Calculated properties

1. Zn2SnO4 (P4122) doped with 1.5×10^21 cm^-3 Sb on Sn sites (12.5% substitution), neutral dopants on a regular lattice, r2SCAN cell of the dopant-free crystal, SOC off: HSE06 on r²SCAN geometries (remark: not checked against measurements) impurity scattering potential for electrons (rms matrix element times cell volume) at q = 0.81 Å⁻¹ and 1.69 eV from the conduction band edge 76 eV Å³
2. zinc-blende GaAs (F-43m), O on As's site next to O on As's site, charge +2, C2v symmetry, local vibrational mode: the 3rd highest of 6, shared by the defect's O and O: r2SCAN proportion of the vibrational mode's kinetic energy carried by one atom of the defect's oxygen pair 0.46, modal KE fraction on the other defect O 0.45, kinetic energy distribution (KED) fraction for one gallium atom 1.99 Å from the defect's oxygen 0.03, tilt of the oscillation direction away from ⟨111⟩ for one of the two O atoms of the defect complex 23 degrees
3. NH2/H-terminated Si(100)-(2×1) (one of each per dimer, all NH2 on the same side of the dimer row), Cl atom (bonded to Ta; one of 5 alike) of intact adsorbed TaCl5, adsorbed at an areal density of 0.85/nm²: r²SCAN ΔSCF on r²SCAN+rVV10 geometries (remark: not checked against measurements; less sure, as electrons probably drifted into a level that the hole pulls down) ΔBE Cl 2p3/2 vs. gaseous TaCl5 reference averaged over 5 Cl atoms bonded to Ta -2.56 eV, final-state effect on the Cl 2p3/2 BE shift, referenced to Cl bonded to Ta in the gas-phase TaCl5 molecule (average of 5 such atoms) -1.32 eV
4. F/O/Ir(111) with θ_O = 0.25 ML (fcc, 2×2) and 3.9 F nm⁻², reaction F(g) → F(surface), surface unit cell of 1.02 nm²: r²SCAN+rVV10 (remark: this method missed its lab check) mean reaction energy between zero coverage and this coverage -3.57 eV
5. CH3CH(CH3)OH on F/Rh(111) at an F precoverage of 9.9 atoms/nm², 1.01 nm² surface supercell: rev-vdW-DF2 (remark: this method missed its lab check on clean surfaces) adsorption energy (negative values indicate binding) -1.60 eV, shift in adsorption energy vs. the clean surface (positive if weaker) -0.78 eV
6. SiO2 film on (11-20)-oriented 4H-SiC, O atom (bonded to 2 Si at 1.61 to 1.62 Å with an angle of 116°; 4.1 Å from the defect's centre; 1.4 Å into the amorphous SiO2 from the interface) at Si on C's site (charge 0; 2.0 Å into the 4H-SiC from the interface) in a stack: PBEsol ΔSCF on HSE06 geometries (remark: atoms' shifts narrowly missed their lab check; one small model of the interface) O 1s binding energy shift with respect to the same atom without the defect -0.35 eV, O 1s core-level shift in the initial-state approximation, with respect to the same atom in the absence of the defect -0.84 eV, ΔE_B^final(O 1s), screening term only, vs. the same atom without the defect 0.49 eV
7. gallium antimonide (GaSb) (F-43m, No. 216), H interstitial at the Ga-core 90° Shockley partial dislocation, Burgers vector 1/6⟨112⟩, line along ⟨110⟩, glide plane (111), core structure: glide set, with the double-period reconstruction, one defect per 17.3 Å of line: r2SCAN (remark: not checked against measurements) Fermi level above the bulk VBM at which the defect in the bulk changes between charge states +1 and -1 0.31 eV
8. clean 4H-SiC(11-20) surface, N atom (bonded to 2 C and Hf, and to Si of the surface; one of 3 alike) of intact adsorbed Hf(NMe2)4, adsorbed at an areal density of 0.93/nm²: r²SCAN ΔSCF on r²SCAN+rVV10 geometries (remark: its lab check passed, but had no case like this; partly dissociated, with a bond stretched by over 18%) binding energy E_b of the nitrogen 1s level with respect to the vacuum level of the surface without adsorbates (calibrated to one measured line) 405.04 eV
9. amorphous ternary oxide containing indium and zinc in a mole ratio of 2 to 1, O atom (bonded to 4 In; 3.17 Å from the defect) at an O vacancy (charge 0; the missing O was bonded to 3 In; nearest metals In at 1.6 Å, In at 2.0 Å, In at 2.1 Å, Zn at 3.6 Å and Zn at 3.6 Å): r2SCAN (remark: not checked against measurements; a learned potential made the glass; with the core hole its sign may differ) initial-state contribution to the O 1s binding energy shift from the average over O atoms in the defect-free film 0.14 eV, initial-state contribution to the O 1s binding energy shift, referenced to the same atom with no defect present -0.11 eV
10. BaTiO3 in the perovskite structure with 4 Sr and 4 Hf substituting for Ba and Ti, respectively, per 8 f.u., single stress-free SQS cell, P1, axes a_pc ≤ b_pc ≤ c_pc: r²SCAN+rVV10 (remark: not checked against measurements; includes local shifts around the defects) site-averaged Ti polar displacement δ_a 0.059 Å, site-averaged Ti polar displacement δ_b 0.053 Å, mean Ti polar displacement along the c axis 0.061 Å
11. monoclinic HfO2, complex of a hydrogen interstitial and a substitutional niobium impurity at the hafnium site, charge +1, spin 1/2, about C1 symmetry, nucleus: O with 1 Nb at 2.09 Å and 3 Hf at 2.15 to 2.25 Å, 2.09 Å from the atom with the most spin: r²SCAN on HSE06 geometries e²qQ/h for ¹⁷O -1.36 MHz, spin density integrated over the atom's Voronoi cell 0.050 electrons
12. gaseous SiH(NsBu2), name: (di-sec-butylamido)hydridosilicon: binary-encounter-Bethe (BEB) theory on G0W0 levels//ωB97X-D3(BJ) (remark: not checked against measurements) total ionization cross section at an incident electron energy of 70 eV 29.8 Å², total ionization cross section at an incident electron energy of 100 eV 28.6 Å², total ionization cross section at an incident electron energy of 200 eV 22.3 Å², total ionization cross section at an incident electron energy of 500 eV 12.9 Å², total ionization cross section at an incident electron energy of 1000 eV 7.74 Å²
13. ordered In0.25Al0.75P (P-43m, No. 215), substitutional gold impurity at the indium site, atomically ordered alloy: HSE06 d_min(Au–P), q = +1 2.46 Å, Au displacement from the ideal lattice site, charge state +1 0.01 Å, d_min(Au–P), q = 0 2.40 Å, Au displacement from the ideal lattice site, charge state 0 0.14 Å, d_min(Au–P), q = -1 2.44 Å, Au displacement from the ideal lattice site, charge state -1 0.02 Å
14. a single Os adatom on bare tetragonal W2N(001), of the β-Mo2N type: RPBE (remark: the same calculation in r2SCAN+rVV10 missed its lab check on metal adatoms; the adatom is metastable, as it's lower once it enters or rearranges the surface; the surface is metastable, as it has a lower form) adatom adsorption energy, E_ads = E(slab+atom) − E(slab) − E(atom) -5.983 eV
15. the reaction Si2H6* → SiH3SiH2* + H* on Si-terminated TaSi2(10-12) precovered with 7.9 CH3O per nm², 1.53 nm² cell: optB88-vdW//rev-vdW-DF2 (remark: the same calculation in rev-vdW-DF2 missed its lab check on clean surfaces' barriers; the surface itself rearranges; the layer rearranges into a lower form than its reference; an adsorbed state may be short-lived; it may split as it lands; the layer has a lower arrangement that the search missed; counts from the reactant's rearranged layer; the top may be too high, as its layer is in a higher form than the reactant's; the search may have missed a lower arrangement of the layer; may include a further rebuilding of the surface; the barrier may be far too high, as the top wasn't joined to the reactant; no saddle, as the path falls straight to the products) energy barrier of the proposed pathway from the adsorbed reactant 0.83 eV
16. clean rutile TiO2(110) slab, ordered monolayer of the sulfonic acid C18H38O3S (R-SO3H → RSO3* + H*, R = octadecyl, H* on a surface anion): BEEF-vdW on rev-vdW-DF2 geometries (remark: not checked against measurements; sensitive to the slab's thickness; a small difference, which magnifies errors) ΔE_rxn per additional molecule for a coverage change from 2.61 to 3.49 nm⁻² (exothermic if negative) -2.1 eV
17. amorphous ternary oxide containing indium and zinc in a mole ratio of 1 to 3, O atom (neighbours Zn at 1.95 Å (which has 4 O), Zn at 1.97 Å (4 O), Zn at 2.08 Å (5 O), Zn at 2.12 Å (5 O)), no defects, quench no. 7, restructured to lower energy, spectral broadening 1 eV, energy calibration based on the experimental peak position of ZnO: LAK with a full core hole on r²SCAN geometries (remark: not checked against measurements; a learned potential made the glass) O K-edge σ_abs at peak 1 of 2 0.96 Mb, oxygen K-edge photoabsorption cross section at peak 2 of 2 0.63 Mb
18. β-Si3N4(0001) with 6.0 NH2 and 6.0 NH per nm², reaction N-Zr(NEtMe)3* + NH3 → N-Zr(NH2)(NEtMe)2* + HNEtMe (co-reactant's ligand exchange; following N-H* + Zr(NEtMe)4 → N-Zr(NEtMe)3* + HNEtMe; the grafted Zr is bonded to one NH and one NH2 of the surface), 1.50 nm² cell: transition-state theory on RPBE//r²SCAN+rVV10 (remark: r2SCAN+rVV10 missed its lab check on barriers) log10 of the rate constant in s⁻¹ from the adsorbed state at 300 °C 6.9, log10 of the rate constant in s⁻¹ from the adsorbed state at 400 °C 7.8
19. amorphous In-Ga-Zn oxide (In:Ga:Zn = 2:1:3), O atom (bonded to 2 In and 1 Ga; 2.83 Å from the defect) at interstitial H (charge -1; as a hydroxyl; nearest metals Zn at 2.4 Å, Ga at 2.5 Å, Ga at 2.5 Å, Ga at 2.6 Å and Zn at 3.3 Å): r2SCAN (remark: such values missed their lab check; a learned potential made the glass; metals trap two of the electrons, and in HSE06 such forms are almost never as stable as charge +1; includes a lasting rearrangement of the glass; the sign means little, as η is near 1) ¹⁷O quadrupolar coupling constant C_Q -5.04 MHz, electric-field-gradient (EFG) asymmetry η 0.93
20. hexagonal La2O3 (P-3m1), C on O's site, net spin 1 μB at charge +3 and 2 μB at charge +2, in a metastable form at charge +2: HISS (remark: one charge is never the lowest (negative U); a lower electronic state was found; the carrier changes its orbital on the way; the host also self-traps holes; such barriers missed their lab check, and real ones can be far lower) Marcus barrier for valence-band hole capture by the +2 charge state 2.41 eV
21. C (Fd-3m, No. 227), germanium-vacancy complex, charge +1, spin 1/2, about C2h symmetry, nucleus: C with 4 C at 1.53 to 1.55 Å, 2.44 Å from the atom with the most spin, mean of 4 alike: HSE06 ¹³C hyperfine tensor eigenvalue with the smallest absolute value 6.07 MHz, ¹³C hyperfine tensor eigenvalue with the second-largest absolute value 6.11 MHz, ¹³C hyperfine principal value A_zz (largest in magnitude) 14.0 MHz, core polarisation term of the ¹³C isotropic HFCC -2.58 MHz
22. OH-terminated α-cristobalite SiO2(101) bearing 4.9 single Si–OH groups per square nanometer, O atom (in C9H17N2O3Zr; bonded to C and O; accepting an H bond from O; one of 2 alike) of the adsorbed product of the step O-Zr(C5H5)(NMe2)2* + O3 → O-Zr(NMe2)2(C5H5O3)* (earlier: ZrCp(NMe2)3 binds at O-H and loses NMe2 as HNMe2), adsorbed at an areal density of 0.61/nm²: HSE06 ΔSCF on r²SCAN+rVV10 geometries (remark: not checked against measurements; the product may have lower forms; less sure, as electrons probably drifted into a level that the hole pulls down) O 1s core-electron binding energy shift (ΔCEBE) relative to O bound to O in an isolated O3 molecule -2.16 eV
23. monoclinic ZrO2 (P2_1/c, No. 14), complex of a substitutional scandium impurity at the zirconium site and a substitutional chlorine impurity at the oxygen site, most stable configuration of each charge state: DD-r²SCAN (remark: not checked against measurements) ε(0/-) − E_v 5.47 eV, pressure coefficient of ε(0/-1) − E_V 21 meV/GPa, d(E_C − E_T)/dp, 0/-1 level -19 meV/GPa
24. gaseous MoO2Cl2(OH2), name: aquadichlorodioxomolybdenum: binary-encounter-Bethe (BEB) theory on G0W0 levels//ωB97X-D3(BJ) (remark: not checked against measurements) total electron-impact ionization cross section at the peak 16.2 Å², electron kinetic energy at the ionisation cross-section peak (E_peak) 82 eV
25. zinc-blende Ge0.5Si0.5, substitutional zirconium impurity at the germanium site, ordered cell, q = 0, Zr relaxed off-site: PBEsol (partly with r²SCAN force constants) + T-matrix (remark: not checked against measurements; from a small supercell, whose images affect the defect strongly; the real, disordered material conducts heat much less well) lowest resonance frequency of phonon scattering from scattering phase shifts, sharp and broad resonances alike 2.1 THz
26. gallium phosphide (GaP), substitutional zirconium impurity at the gallium site, charge -1, spin 1, about Td symmetry, nucleus: Ga with 4 P at 2.36 Å, 6.69 Å from the atom with the most spin, mean of 12 alike: HSE06 (remark: the isotropic part lacks core polarization) smallest-magnitude principal value of the ⁶⁹Ga hyperfine tensor 3.50 MHz, intermediate-magnitude principal value of the ⁶⁹Ga hyperfine tensor 3.53 MHz, largest-magnitude principal value of the ⁶⁹Ga hyperfine tensor 3.73 MHz
27. metal-insulator-metal stack (amorphous SiO2, TiN(001) electrodes, O excess of 1.7 atoms/nm²), Si atom (bonded to 2 O at 1.63 to 1.70 Å and 2 N at 1.64 to 1.76 Å; bonded to the added N; 2.1 Å into the amorphous SiO2 from the electrode's outer plane) at N on O's site (1.9 Å into the amorphous SiO2 from the electrode's outer plane) in a stack: LAK ΔSCF on r²SCAN geometries (remark: atoms' shifts narrowly missed their lab check; one small model of the interface; the oxide's binding energies are probably too high) Si 2p CEBE (zero at E_F, scale calibrated to one measured line) 102.35 eV
28. Zn-substituted SiGe (F-43m, Si-site dopant fraction 6.25%, dopant concentration 1.5×10²¹ cm⁻³), ordered-alloy model without spin-orbit coupling, periodic arrangement of neutral dopant atoms, undoped bulk r2SCAN cell dimensions: r2SCAN (remark: not checked against measurements) doping-induced valence band edge shift (aligned at the host cores) 0.395 eV, spectral weight retained by the valence band edge 82 %, VBM weight on Zn 7.3 %, doping-induced conduction band edge shift (aligned at the host cores) 0.168 eV, Bloch spectral weight of the CB edge 97 %, Zn character at the bottom of the conduction band 1.8 %
29. Ti_W defect in freestanding single-layer 2H-WSe2 at +2% biaxial strain: HSE06 (remark: such values missed their lab check) ε(+/0) − E_v -0.06 eV, E_c − ε(+/0) 1.85 eV, CTL (+1/0) w.r.t. vacuum -5.62 eV, ε(0/-) − E_v 0.78 eV, E_c − ε(0/-) 1.01 eV, CTL (0/-1) w.r.t. vacuum -4.78 eV
30. reaction C2H2* → 2 CH* on Ru/Si-terminated CsCl-type RuSi(110) precovered with 14.4 Si per nm², 0.97 nm² surface supercell: r²SCAN+rVV10//rev-vdW-DF2 (remark: not checked against measurements; the surface itself rearranges; an adsorbed state may be short-lived) reaction energy at infinite separation of the adsorbed species -0.97 eV
31. diamond:Sb (Fd-3m host, 3.12% Sb occupancy of the C sites, 5.5×10²¹ dopants per cm³), neutral dopants on a regular lattice, r2SCAN cell of the dopant-free crystal, SOC off: LAK on r²SCAN geometries (remark: not checked against measurements) number of delocalised electrons contributed per dopant 1
32. a-In-Ga-Zn-O (In:Ga:Zn = 1:1:4) containing an F_i defect, average over sites: HISS (remark: a learned potential made the glass; not checked against measurements; a lower hop is often missed; one hop doesn't show how mobile it is) smallest single-hop migration energy barrier for F at charge -1 0.84 eV